According to DFT (r2SCAN), Na4Br2IClF4 in Amm2 has an electron band mass of 2.50 m_0.
At the DFT (r2SCAN) level, InSb2Se in P-1 shows an electron band mass of 0.46 m_0.
At the DFT (PBEsol) level, Ca3SeC3 in P-6m2 shows an electron band mass of 1.17 m_0.
At the PBEsol+D3 level, ZnIn3AsTe4 in P1 shows an electron band mass of 0.06 m_0.
According to vdW-DF-C09, Cd5Hg2S6Se in Imm2 has an electron band mass of 0.06 m_0.
According to MN15-L, AcInSe2 in P2_1/m has an electron band mass of 0.46 m_0.
According to DFT (r2SCAN), Li2TlAsCl6 in R-3 has an electron band mass of 0.79 m_0.
According to DFT (r2SCAN), LiBa2AgSb2 in P-6m2 has an electron band mass of 0.33 m_0.
According to DFT (PBEsol), Sr6STeSe4 in C2/m (remark: doubtful) has an electron band mass of 0.37 m_0.
At the MS0 level, Ca6Te2S3Se in C2 (remark: doubtful) shows an electron band mass of 0.41 m_0.
At the DFT (PBEsol) level, Zn2SnS4 in I-4 shows an electron band mass of 0.19 m_0.
According to PBEsol+SOC, ZrTiPt2Si2 in P-4m2 has an electron band mass of 0.52 m_0.
According to r²SCAN+rVV10, KSr2AsO in P4/mmm has an electron band mass of 0.20 m_0.
At the DFT (r2SCAN) level, Ga4Al2BP7 in R3m shows an electron band mass of 0.23 m_0.
According to r²SCAN+D4, Rb2Na2MgZn3P4 in Fmm2 has an electron band mass of 0.17 m_0.
According to DFT (PBEsol), Mg3Zn3SSe2Te3 in Pm has an electron band mass of 0.14 m_0.